Computed values

Calculations on the reaction CH3O3S* + H2 → MeSO3H + H* at a full inhibitor layer of methanesulfonic acid (bound by MeSO3H + OH* → CH3SO3* + H2O; 3.4 per nm²) on a-SiO2 (4.1 OH/nm²) (A = 1.45 nm², P = 10 Pa) with transition-state theory on r²SCAN+rVV10 (remark: this method missed its lab check on layers' densities and losses; one patch of a glass that a learned potential made; the loss may only thin the layer; the slab has a lower form) yield a log10 of the net rate per site in s⁻¹ at 150 °C, ignoring competing reactions of -18.4, a log10 of the net rate per site in s⁻¹ at 250 °C, ignoring competing reactions of -14.4, a log10 of the net rate per site in s⁻¹ at 350 °C, ignoring competing reactions of -11.8 and a log10 of the net rate per site in s⁻¹ at 450 °C, ignoring competing reactions of -9.9.

Calculations on the reaction [C6H17NSi2]H* + Ru(EtCp)2 → [C6H17NSi2]Ru(EtCp)* + EtCpH (Ru(EtCp)2 = bis(ethylcyclopentadienyl)ruthenium) at a full inhibitor layer of hexamethyldisilazane (bound by SiMe3(NHSiMe3) → Si2C6H18N* + ½ H2; 1.9 per nm²) on clean Ru(0001) (A = 1.57 nm², P = 10 Pa) with transition-state theory on r²SCAN+rVV10 (remark: not checked against measurements; with estimated vibrations) yield a log10 of the net rate per site in s⁻¹ at 150 °C, ignoring competing reactions of -29.4, a log10 of the net rate per site in s⁻¹ at 250 °C, ignoring competing reactions of -23.5 and a log10 of the net rate per site in s⁻¹ at 350 °C, ignoring competing reactions of -19.6.

Calculations on the reaction [C4H9S]* + Hf(MeCp)2Me(OMe) → Me* + [C4H9S]Hf(MeCp)2(OMe) (Hf(MeCp)2Me(OMe) = methoxo(methyl)bis(methylcyclopentadienyl)hafnium) at a full inhibitor layer of butanethiol (bound by BuSH → C4H9S* + ½ H2; 6.1 per nm²), less one molecule per cell, on clean Cu(111) (A = 1.48 nm², P = 10 Pa) with transition-state theory on optB88-vdW//r²SCAN+rVV10 (remark: not checked against measurements; from a constrained structure, not a true saddle; the final products' energy is unknown; with estimated vibrations) yield a log10 of the net rate per site in s⁻¹ at 150 °C, ignoring competing reactions of -43.6, a log10 of the net rate per site in s⁻¹ at 250 °C, ignoring competing reactions of -35.9 and a log10 of the net rate per site in s⁻¹ at 350 °C, ignoring competing reactions of -30.7.

Calculations on the reaction [C3H9O3Si]* + HfCp(NMe2)3 → NMe2* + [C3H9O3Si]Hf(C5H5)(NMe2)2* (HfCp(NMe2)3 = (cyclopentadienyl)tris(dimethylamido)hafnium) at a full inhibitor layer of trimethoxy(phenyl)silane (bound by SiPh(OMe)3 → SiC9H13O3* + ½ H2; 1.3 per nm²) on clean W(110) (A = 1.48 nm², P = 10 Pa) with transition-state theory on r²SCAN+rVV10 (remark: not checked against measurements; a product has no bond to the surface, and might desorb; other bonds change too; with estimated vibrations) yield a log10 of the net rate per site in s⁻¹ at 150 °C, ignoring competing reactions of -21.0, a log10 of the net rate per site in s⁻¹ at 250 °C, ignoring competing reactions of -18.4 and a log10 of the net rate per site in s⁻¹ at 350 °C, ignoring competing reactions of -16.5.

With transition-state theory on HSE06-D3(BJ)//r²SCAN+rVV10, we obtain for the reaction SiH3(NSi2H6) → SiH3* + NSi2H6* (opening one of the surface's Si-Si bonds) on Si(100)-(2×1):H with one H per dimer atom (A = 1.18 nm², P = 10 Pa) (remark: r2SCAN+rVV10 missed its lab check on sticking probabilities; the product can fall back, so it assumes a further step that takes 1 s; with estimated vibrations) a log10 of the net rate per site in s⁻¹ at 150 °C, ignoring competing reactions of -15.7, a log10 of the net rate per site in s⁻¹ at 250 °C, ignoring competing reactions of -13.1, a log10 of the net rate per site in s⁻¹ at 350 °C, ignoring competing reactions of -12.1 and a log10 of the net rate per site in s⁻¹ at 450 °C, ignoring competing reactions of -12.4.

Calculations on the reaction HfCl4 → HfCl3* + Cl* at a full inhibitor layer of aniline (bound by aniline + OH* → C6H6N* + H2O; 4.3 per nm²), less one molecule per cell, on a-InGaZnO4 (6.9 OH/nm²) (A = 1.16 nm², P = 10 Pa) with transition-state theory on rev-vdW-DF2//r²SCAN+rVV10 (remark: not checked against measurements; from a constrained structure, not a true saddle; one patch of a glass that a learned potential made; the product can fall back, so it assumes a further step that takes 1 s; the slab has a lower form; with estimated vibrations) yield a log10 of the net rate per site in s⁻¹ at 150 °C, ignoring competing reactions of -4.7, a log10 of the net rate per site in s⁻¹ at 250 °C, ignoring competing reactions of -6.5 and a log10 of the net rate per site in s⁻¹ at 350 °C, ignoring competing reactions of -7.7.

With transition-state theory on r²SCAN+rVV10, we obtain for the reaction O-H* + HfCl4 → O-HfCl3* + HCl at a full inhibitor layer of ethanethiol (bound by EtSH + OH* → C2H5S* + H2O; 3.3 per nm²), less one molecule per cell, on a-HfO2 (6.7 OH/nm²) (A = 1.19 nm², P = 10 Pa) (remark: not checked against measurements; one patch of a glass that a learned potential made; with estimated vibrations) a log10 of the net rate per site in s⁻¹ at 150 °C, ignoring competing reactions of -6.0, a log10 of the net rate per site in s⁻¹ at 250 °C, ignoring competing reactions of -2.4 and a log10 of the net rate per site in s⁻¹ at 350 °C, ignoring competing reactions of 0.1.

Calculations on the reaction C2H3O2* + H2O → AcOH + OH* at a full inhibitor layer of acetic acid (bound by AcOH + OH* → C2H3O2* + H2O; 5.6 per nm²) on Cu2O(100) with 5.6 bridging OH per nm² (a model of copper's native oxide) (1.43 nm² cell, gas at 10 Pa) with transition-state theory on rev-vdW-DF2//r²SCAN+rVV10 (remark: r2SCAN+rVV10 missed its lab check on layers' densities and losses; the reference surface relaxed to a lower form; the top comes before the co-reactant splits) yield a log10 of the net rate per site in s⁻¹ at 150 °C, ignoring competing reactions of -6.3, a log10 of the net rate per site in s⁻¹ at 250 °C, ignoring competing reactions of -5.1, a log10 of the net rate per site in s⁻¹ at 350 °C, ignoring competing reactions of -4.2 and a log10 of the net rate per site in s⁻¹ at 450 °C, ignoring competing reactions of -3.6.

Calculations on the reaction Mo(CO)6 → Mo(CO)5* + CO at a full inhibitor layer of CF3COOH (bound by CF3COOH + NH2* → C2O2F3* + NH3; 3.4 per nm²), less one molecule per cell, on amorphous Si3N4, surface groups: 4.3 NH2/nm² + 4.3 NH/nm² (A = 1.16 nm², P = 10 Pa) with transition-state theory on HSE06-D3(BJ)//r²SCAN+rVV10 (remark: not checked against measurements; its edge-sharing tetrahedra may be unusually reactive; one patch of a glass that a learned potential made; the slab has a lower form; with estimated vibrations) yield a log10 of the net rate per site in s⁻¹ at 150 °C, ignoring competing reactions of -11.6, a log10 of the net rate per site in s⁻¹ at 250 °C, ignoring competing reactions of -9.6 and a log10 of the net rate per site in s⁻¹ at 350 °C, ignoring competing reactions of -8.2.

Calculations on the reaction C8H17S* → C8H16 + SH* at a full inhibitor layer of 1-octanethiol (bound by OctSH + OH* → C8H17S* + H2O; 4.5 per nm²) on a-Al2O3 (7.2 OH/nm²) (A = 1.11 nm² per cell) with transition-state theory on r²SCAN+rVV10 (remark: this method missed its lab check on layers' densities and losses; one patch of a glass that a learned potential made; the loss may only thin the layer; the slab has a lower form; with estimated vibrations) yield a log10 of the net rate per site in s⁻¹ at 150 °C, ignoring competing reactions of -11.9, a log10 of the net rate per site in s⁻¹ at 250 °C, ignoring competing reactions of -7.1, a log10 of the net rate per site in s⁻¹ at 350 °C, ignoring competing reactions of -3.7 and a log10 of the net rate per site in s⁻¹ at 450 °C, ignoring competing reactions of -1.3.

With transition-state theory on r²SCAN+rVV10, we obtain for the reaction MoO2Cl2 → MoOCl2* + O* at a full inhibitor layer of CF3COOH (bound by CF3COOH → C2OF3* + O* + ½ H2; 3.9 per nm²) on clean Mo(110) (A = 1.54 nm², P = 10 Pa) (remark: not checked against measurements; its electronic state is in doubt; the product can fall back, so it assumes a further step that takes 1 s; with estimated vibrations) a log10 of the net rate per site in s⁻¹ at 250 °C, ignoring competing reactions of -2.4, a log10 of the net rate per site in s⁻¹ at 400 °C, ignoring competing reactions of -2.4 and a log10 of the net rate per site in s⁻¹ at 550 °C, ignoring competing reactions of -4.4.

Calculations on the reaction O-H* + Hf(NMe2)4 → O-Hf(NMe2)3* + HNMe2 (Hf(NMe2)4 = tetrakis(dimethylamido)hafnium) at a full inhibitor layer of 3-hexyne (bound by hexyne + H* → C6H11*; 2.7 per nm²) on amorphous TiO2 with 4.1 OH per nm² (1.46 nm² cell, gas at 10 Pa) with transition-state theory on optB88-vdW//r²SCAN+rVV10 (remark: not checked against measurements; an unconfirmed saddle; one patch of a glass that a learned potential made; with estimated vibrations) yield a log10 of the net rate per site in s⁻¹ at 150 °C, ignoring competing reactions of -7.7, a log10 of the net rate per site in s⁻¹ at 250 °C, ignoring competing reactions of -7.5 and a log10 of the net rate per site in s⁻¹ at 350 °C, ignoring competing reactions of -7.3.

Calculations on the reaction HfCp2Me2 → Hf(C5H5)2Me* + Me* (HfCp2Me2 = bis(cyclopentadienyl)dimethylhafnium) on clean TiN(100) (A = 1.16 nm², P = 10 Pa) with transition-state theory on r²SCAN+rVV10 (remark: this method missed its lab check on sticking probabilities; the product can fall back, so it assumes a further step that takes 1 s) yield a log10 of the net rate per site in s⁻¹ at 150 °C, ignoring competing reactions of -9.6, a log10 of the net rate per site in s⁻¹ at 250 °C, ignoring competing reactions of -10.3, a log10 of the net rate per site in s⁻¹ at 350 °C, ignoring competing reactions of -10.7 and a log10 of the net rate per site in s⁻¹ at 450 °C, ignoring competing reactions of -11.0.

With transition-state theory on optB88-vdW//r²SCAN+rVV10, we obtain for the reaction O-H* + Ru(tmm)(CO)3 → O-Ru(CO)3(tmm·H)* (Ru(tmm)(CO)3 = tricarbonyl(trimethylenemethane)ruthenium) at a full inhibitor layer of (dimethylamino)trimethylsilane (bound by SiMe3(NMe2) + H* → SiC3H9* + C2H7N; 2.5 per nm²), less one molecule per cell, on Ru(0001) surface covered by disordered RuO2 with 3.8 OH/nm² (Ru native-oxide model) (A = 1.57 nm², P = 10 Pa) (remark: not checked against measurements; its electronic state is in doubt; one patch of a glass that a learned potential made; other bonds change too; the product can fall back, so it assumes a further step that takes 1 s; with estimated vibrations) a log10 of the net rate per site in s⁻¹ at 150 °C, ignoring competing reactions of -12.3, a log10 of the net rate per site in s⁻¹ at 250 °C, ignoring competing reactions of -12.7 and a log10 of the net rate per site in s⁻¹ at 350 °C, ignoring competing reactions of -12.9.

Calculations on the reaction [C4H9S]* + HfCl4 → Cl* + [C4H9S]HfCl3 at a full inhibitor layer of butanethiol (bound by BuSH + OH* → C4H9S* + H2O; 4.1 per nm²) on native oxide of molybdenum, modeled as amorphous MoO3 with 4.1 OH per nm² (A = 1.46 nm², P = 10 Pa) with transition-state theory on optB88-vdW//r²SCAN+rVV10 (remark: not checked against measurements; from a constrained structure, not a true saddle; one patch of a glass that a learned potential made; the products lie above the transition state; the separated products may be too high; with estimated vibrations) yield a log10 of the net rate per site in s⁻¹ at 150 °C, ignoring competing reactions of -6.9, a log10 of the net rate per site in s⁻¹ at 250 °C, ignoring competing reactions of -5.6 and a log10 of the net rate per site in s⁻¹ at 350 °C, ignoring competing reactions of -4.8.